Computed values

| Crystal | System | Method | Remark | Result |
|---|---|---|---|---|
| reaction Ru(Me-amd)2(CO)2* → Ru(Me-amd)(CO)2* + Me-amd* on Ru(10-15) precovered with 10.6 B per nm² | 1.69 nm² cell, Me-amd: N,N'-dimethylacetamidinate | harmonic transition-state theory on RPBE//rev-vdW-DF2 | the surface itself rearranges; the search may have missed a lower arrangement of the layer; only an estimate, as no saddle converged; may be too fast, as any rise to the separated fragments isn't counted | reactive sticking coefficient at 300 °C (log10) -3.9 |
| RhF6* → RhF5* + F* on Rh(111) precovered with 9.9 Si/nm² | cell cross-section 1.01 nm^2 | harmonic transition-state theory on RPBE//rev-vdW-DF2 | may be too fast, as any rise to the separated fragments isn't counted; further bonds break past the saddle | reactive sticking coefficient at 300 °C (log10) 0.0 |
| H2O(ads) → OH(ads) + H(ads) on acetylacetonate-covered Mo(110) (2.3 ligands/nm²) | 1.75 nm² cell, acac: acetylacetonate | harmonic transition-state theory on RPBE//rev-vdW-DF2 | the layer has a lower arrangement that the search missed; the barrier may be too high, as the path starts above the reactants' lowest state; any barrier to entering the layer is left out | log10 of the probability of reaction per impinging gas molecule at 300 °C, provided the layer does not block it -7.5 |
| Nb(CH3)3Cl2(ads) → Nb(CH3)3Cl(ads) + Cl(ads) on Si-terminated NbSi2(10-12) at an Cl precoverage of 7.8 nm⁻² | cell cross-section 1.53 nm^2 | harmonic transition-state theory on RPBE//rev-vdW-DF2 | the layer has a lower arrangement that the search missed; the surface itself rearranges; the layer rearranges into a higher form than its reference, and a lower one may exist; may be too fast, as any rise to the separated fragments isn't counted | log10 of the probability of reaction per impinging gas molecule at 300 °C, provided the layer does not block it -61.3 |
| reaction Ir(CH2CHCHCH2)(Cp)* → Ir(CH2CHCCH2)(Cp)* + H* on Ir(211) precovered with 7.7 NH per nm² | cell cross-section 1.82 nm^2 | harmonic transition-state theory on r2SCAN+rVV10//rev-vdW-DF2 | the same calculation in rev-vdW-DF2 missed its lab check on clean surfaces' barriers; the barrier may be too high, as the path starts above the reactants' lowest state; any barrier to entering the layer is left out; may be too fast, as any rise to the separated fragments isn't counted | log10 of the probability of reaction per impinging gas molecule at 300 °C, provided the layer does not block it 0.0 |
| the reaction SiH2Cl2* → SiH2Cl* + Cl* on Ni/Si-terminated NiSi(111) precovered with 1.9 (EtCp) per nm² | 1.54 nm² cell | harmonic transition-state theory on r2SCAN+rVV10//rev-vdW-DF2 | the same calculation in rev-vdW-DF2 missed its lab check on clean surfaces' barriers; any barrier to entering the layer is left out; only an estimate, as no saddle converged | log10 of the probability of reaction per impinging gas molecule at 300 °C, provided the layer does not block it -0.2 |
| reaction Ti(CH3)Cl3* → TiCl3* + CH3* on Si-terminated C54-TiSi2(111) precovered with 5.9 I per nm² | cell cross-section 1.36 nm^2 | harmonic transition-state theory on rev-vdW-DF2 | this method missed its lab check on clean surfaces' barriers; the layer has a lower arrangement that the search missed; any barrier to entering the layer is left out; only an estimate, as no saddle converged; may be too fast, as any rise to the separated fragments isn't counted | log10 of the probability of reaction per impinging gas molecule at 300 °C, provided the layer does not block it -6.1 |